Calculated properties

Q: What does r2SCAN give for ordered In<sub>0.6</sub>Ga<sub>0.4</sub>P<sub>0.2</sub>Sb<sub>0.8</sub> (No. 160)?
A: The cell length a is 4.432 angstrom, the length of lattice vector c is 54.53 angstrom, the density ρ is 5.382 g/cm³, the nearest-neighbor distance averaged over all atoms is 2.671 angstrom and the shortest nearest-neighbor distance is 2.557 angstrom.

Task: estimate the LDA result for the SrRuRhP<sub>2</sub>(100) surface (No. 119) (3.9 Å thick film).
Answer: work function 4.4 eV

Task: estimate the r2SCAN result for an Al dopant on a Zn site (AlZn) in CaMgYZn (No. 216) (1 out of 8).
Answer: density of states within about 0.4 eV of the Fermi energy 0.639 states/eV per atom

Task: estimate the HSE06 result for Sn substituting for Sb in BaCuSb (P63/mmc) (1 in 8) (remark: doubtful).
Answer: total magnetization of the cell 0.000 Bohr magnetons and maximum local spin moment 0.000 Bohr magnetons

Q: What does r2SCAN give for Sr substituting for La in La2Zn3GaGe4 (C222) (1 in 6)?
A: The ΔE<sub>sub</sub> is 0.3 eV.

Q: What does MACE-MPA-0 (machine-learned potential) give for a neutral Ir-on-Co antisite in ScIrCoB2 (I-4m2) (25-atom cell, from the pure elements)?
A: The formation energy is 0.1 eV.

Q: What does vdW-DF3-opt1 give for Ta<sub>2</sub>AlC MAX phase?
A: The density of states within about 0.2 eV of the Fermi energy is 0.339 states/eV per atom.

Task: estimate the PBEsol result for a Ge dopant on an Al site (GeAl) in Co<sub>2</sub>AlSi<sub>2</sub> (No. 164) (1 out of 9).
Answer: ΔE<sub>sub</sub> 0.7 eV

Q: What does HSE06 give for a W dopant on a Mo site (WMo) (next to 1 Mo and 7 Ta) in Ta<sub>4</sub>Mo<sub>3</sub> (No. 160) (1 out of 12)?
A: The density of states within about 0.4 eV of the Fermi energy is 0.721 states/eV per atom.

Q: What does r2SCAN+rVV10 give for the neutral O vacancy (VO) (site 2 of 8) in ordered AlTa<sub>0.5</sub>Nb<sub>0.5</sub>O<sub>4</sub> (No. 8) (36-atom supercell, referenced to the pure elements) (remark: doubtful: it includes the strain energy of another functional's geometry)?
A: The formation energy is 6.5 eV.

Task: estimate the r2SCAN result for the ScRhCu<sub>2</sub>(100) surface (No. 139) (3.7 Å thick film).
Answer: work function 3.4 eV

Q: What does PBEsol give for MgSc<sub>2</sub>Au<sub>4</sub>In (No. 166)?
A: The lowest zone-center optical phonon frequency (negative if imaginary) is 54.42 cm-1.